Computed values

According to DFT-LDA, AgCuAl<sub>2</sub> [P4mm] (on the lattice of AgCuIn2) (remark: doubtful) has a mean carrier speed at the Fermi energy of 9.164 10⁵ m/s.
At the rev-vdW-DF2 level, B2 IrAl [Pm-3m] shows a mean carrier speed at the Fermi energy of 4.378 10⁵ m/s, an isotropic shear modulus μ (Hill approximation) of 92.61 GPa, a polycrystalline Young's modulus (Hill) of 246.0 GPa, an elastic stiffness c11 of 313.7 GPa, an elastic stiffness c12 of 201.2 GPa and an elastic stiffness c44 of 129.4 GPa.
At the PBE+D3(BJ) level, simple cubic antimony (at 6 GPa) shows a mean carrier speed at the Fermi energy of 16.64 10⁵ m/s.
According to GGA-PBE, PbCuOS [Pmmm] has a mean carrier speed at the Fermi energy of 4.626 10⁵ m/s.
According to GGA-PBE, TaRuP<sub>2</sub> [Pmm2] (on the lattice of TaNbP2) (remark: doubtful) has a mean carrier speed at the Fermi energy of 3.067 10⁵ m/s.
At the AM05 level, hcp silver (remark: doubtful) shows a mean carrier speed at the Fermi energy of 12.43 10⁵ m/s.
According to rSCAN, NbMoIrAg [Pmm2] (remark: doubtful) has a mean carrier speed at the Fermi energy of 3.900 10⁵ m/s.
At the optB88-vdW level, MnCoPtNi [Pmmm] (remark: doubtful) shows a mean carrier speed at the Fermi energy of 2.586 10⁵ m/s.